ordered Ge0.625Si0.375 (No. 160), +2.25% axial strain along [0001] at fixed cross-section; PBEsol; theoretical lowest direct bandgap 0.637 eV